PBEsol gives Rb2PdH6 in Fm-3m a volume per atom of 16.8 Å³/atom.